First-principles data

Sc2C [R-3m], (10-11) surface, 14.1 Å film; PBEsol; E_vac − E_F: 2.81 eV
MgWRh6 [P4/mmm]; SOGGA; N(E) within ~0.4 eV of E_F: 0.870 states/eV per atom
Rh₃Sc₂Ti(101) surface [P4/mmm, tetragonal], d_slab = 11.9 Å; r2SCAN; mean distance to the closest neighbouring atom: 2.610 Å; separation of the film's two opposite outermost atomic planes: 10.88 Å; minimum nearest-neighbour distance: 2.417 Å
BiNa₃Sb₂Sr₃, film, in (10-10) orientation,, around 14 Å in thickness, indices relative to the ordered structure's axes, outermost Sr exchanged for Ca; PBEsol; valence band maximum below the vacuum level: 3.24 eV
H₄PtSr₂ [I4/mmm, tetragonal], Rh incorporated on the Pt sublattice, 1 out of 5; HSE06; calculated occupied-unoccupied gap: 0.742 eV; cell spin magnetic moment: 0.999 μ_B; maximum site-projected spin moment: 0.934 μ_B
YPdAuIn [F-43m], (110) surface, 9.6 Å film; LDA (VWN); N(E) within ~0.2 eV of E_F: 0.611 states/eV per atom
fcc cobalt(111) surface, d_slab = 8.0 Å; PBEsol; magnetic moment: 1.67 μ_B/atom
Gd2GeO5 [P21/c], Na substituting for Ge, 1 in 4; PBEsol; cell parameter a: 9.490 Å; unit-cell edge length b: 7.086 Å; lattice parameter c: 6.592 Å; mean distance between the dopant and its 4 nearest neighbours: 2.276 Å; volumetric strain based on volume per atom: -0.986 %